{"compound": "CaSO4", "space_group": "Pmn21", "method": "HSE06+BSE", "Eb (lowest direct exciton) [eV]": 1.472, "lowest bright exciton energy [eV]": 7.022, "589 nm refractive index with excitonic contributions included": 1.659, "measured": "CaSO4 (anhydrite, orthorhombic): refractive index = 1.576 (at 589 nm)"}
{"compound": "MgZn5S4Se2", "space_group": "#156", "system": "(0001) in-plane biaxial strain of -1%", "method": "r2SCAN", "volume [Å³/atom]": 20.8}
{"compound": "BaCuF4", "space_group": "#127", "method": "PBE0", "lowest Γ-point phonon frequency excluding acoustic modes (imaginary reported as negative) [cm^-1]": 37.24}
{"compound": "CsRbS", "space_group": "#166", "method": "PBEsol", "stiffness matrix element C33 [GPa]": 24.14, "stiffness matrix element C44 [GPa]": 8.69, "polycrystalline Poisson's ratio ν (Hill average)": 0.310, "polycrystalline longitudinal sound velocity [km s⁻¹]": 2.743, "transverse wave speed cT in a polycrystalline solid [km s⁻¹]": 1.440, "Debye temperature from elastic wave velocities [K]": 140.0}